Computed values

[PBE] Cu3 S2 Se2 Ta1 [Cmm2, No. 35]: Cu3TaS4–Cu3TaSe4 mixing energy (P-43m endmembers as reference) = -3.064 meV per atom